According to r²SCAN, Rb2KZrOF5 (space group I4mm) has a formation energy of -3.4 eV per atom.

According to HSE, Ag1 Cu1 Ga2 S1 Se1 Te2 (space group P1) has a formation energy of -0.5 eV per atom.

At the PET-OMat-S (machine-learned potential) level, YAlGe (space group P-6m2) shows a formation energy of -0.6 eV per atom.

According to HSE, CsRbHfCl$_{2}$I$_{4}$ (space group Cm, monoclinic) has a formation energy of -1.7 eV per atom.

According to GGA-PBEsol, TaNb$_{3}$C$_{2}$P$_{2}$ (space group P3m1, trigonal) has a formation energy of -0.9 eV per atom.

At the GGA-PBEsol level, TaWN$_{2}$ (space group Cmc2$_{1}$, orthorhombic) shows a formation energy of -0.8 eV per atom.

At the TM level, SrMg2Sn2 (space group I4/mmm) shows a formation energy of -0.5 eV per atom.

At the WC level, ZrRuGa (space group P$\bar{6}$2m, hexagonal) shows a formation energy of -0.6 eV per atom.